At the r2SCAN + defect scattering theory level, W substituting for Al (W(Al)) in Ni2Al3 (#164) (1a sublattice of Al) (remark: not checked against measurements) shows a Δρ0,avg/c in the dilute limit of 37.3 μΩ cm per at.%, an a-axis residual resistivity per atomic percent in the dilute limit of 28.4 μΩ cm per at.% and an out-of-plane (c-axis) residual resistivity per at.%, dilute limit of 55.1 μΩ cm per at.%.
According to r2SCAN + defect scattering theory, Pt on Mo's site in MoSi2 (I4/mmm) (remark: not checked against measurements; only the initial slope, as a whole at.% may add far less; may not be converged with the cell's size) has a Δρ0,avg/c in the dilute limit of 169 μΩ cm per at.%, an a-axis residual resistivity per atomic percent in the dilute limit of 196 μΩ cm per at.% and an out-of-plane (c-axis) residual resistivity per at.%, dilute limit of 115 μΩ cm per at.%.
At the PBEsol + defect scattering theory level, P substituting for Si (P(Si)) in titanium disilicide (#63) (Si 4c site with nearest-neighbor Si at 2.38 Å) (remark: not checked against measurements) shows a Δρ0,avg/c in the dilute limit of 3.17 μΩ cm per at.%.
At the LAK + defect scattering theory level, a substitutional Ag impurity (Ag(Ta)) in tantalum (#229) shows a residual resistivity per atomic percent in the dilute limit of 4.91 μΩ cm per at.%.
According to r2SCAN + defect scattering theory, Sb on Si's site in NiSi (Pnma) (remark: not checked against measurements) has a Δρ0,avg/c in the dilute limit of 2.40 μΩ cm per at.%, an a-axis residual resistivity per atomic percent in the dilute limit of 2.46 μΩ cm per at.%, a specific residual resistivity along the b axis (dilute limit) of 2.33 μΩ cm per at.% and an out-of-plane (c-axis) residual resistivity per at.%, dilute limit of 2.41 μΩ cm per at.%.
According to LAK + defect scattering theory, a substitutional Te impurity (Te(Nb)) in niobium (#229) has a residual resistivity per atomic percent in the dilute limit of 6.30 μΩ cm per at.%.
At the LAK + defect scattering theory level, nitrogen displaced off-center from the vanadium lattice site in vanadium disilicide (#180) (remark: not checked against measurements; only the initial slope, as a whole at.% may add far less; another form has nearly the same energy) shows a Δρ0,avg/c in the dilute limit of 77.5 μΩ cm per at.%.
According to r2SCAN + defect scattering theory, antisite Li on the Al sublattice (Li(Al)) in Al3Li (#221) (remark: not checked against measurements) has a residual resistivity per atomic percent in the dilute limit of 3.09 μΩ cm per at.%.
At the RPBE + defect scattering theory level, antisite Si on the Zr sublattice (Si(Zr)) in zirconium disilicide (#63) (remark: not checked against measurements) shows a Δρ0,avg/c in the dilute limit of 18.7 μΩ cm per at.%.
According to RPBE + defect scattering theory, substitutional N (N_Si) in the off-centre configuration in calcium disilicide (#166) (Si 6c site with nearest-neighbor Si at 2.43 Å) (remark: not checked against measurements; a host atom left its site as it relaxed) has a Δρ0,avg/c in the dilute limit of 26.3 μΩ cm per at.%.
According to RPBE + defect scattering theory, a Ga interstitial (Ga(i)) in cobalt disilicide (#225) (remark: not checked against measurements; may not be converged with the cell's size) has a residual resistivity per atomic percent in the dilute limit of 4.77 μΩ cm per at.%.
According to r2SCAN + defect scattering theory, Ni on Mo's site in Mo3Si (Pm-3n) (remark: not checked against measurements) has a residual resistivity per atomic percent in the dilute limit of 25.4 μΩ cm per at.%.